DFT results

We ran PBEsol on Zr2Si (dizirconium silicide) [I4/mcm, no. 140] ((001) biaxial strain, ε = -0.8%) and found that its D(E) averaged from about 0.2 eV below to about 0.2 eV above EF is 0.532 states/eV per atom, its ΔE vs. the undeformed cell is 2.071 meV/atom and its ⟨σ∥⟩ (tension positive) is -2.050 GPa.
We ran r2SCAN on LaScNi2Al4 [Amm2, no. 38] and found that its D(E) averaged from about 0.2 eV below to about 0.2 eV above EF is 0.588 states/eV per atom.
When Ti3TaIn2 [P4/mmm, no. 123] (pressure: 5 GPa) is calculated with LAK, the D(E) averaged from about 0.2 eV below to about 0.2 eV above EF is 0.569 states/eV per atom.
We ran HSE06 on Mo3Au2 [I4/mmm] (on the lattice of Ta3Au2) and found that its D(E) averaged from about 0.2 eV below to about 0.2 eV above EF is 0.452 states/eV per atom.
We ran WC on BaSrCu2Ga2 [P-3m1] (on the lattice of BaSrPd2Ga2) and found that its D(E) averaged from about 0.2 eV below to about 0.2 eV above EF is 0.944 states/eV per atom.
We ran LDA on Nb5Fe [P4/mmm, no. 123] and found that its D(E) averaged from about 0.2 eV below to about 0.2 eV above EF is 0.958 states/eV per atom, its spin polarization P close to the Fermi level is 1.98 % and its maximum spin magnetic moment on a single atom is 0.501 μ_B.
We ran MS-B86bl on HfSnS2Te2 [P3m1, no. 156] (+2% axial strain in the [11-20] direction) and found that its D(E) averaged from about 0.2 eV below to about 0.2 eV above EF is 0.195 states/eV per atom.
When La2RhNiB2N2 [P-4m2, no. 115] is calculated with HISS+SOC, the D(E) averaged from about 0.2 eV below to about 0.2 eV above EF is 0.197 states/eV per atom.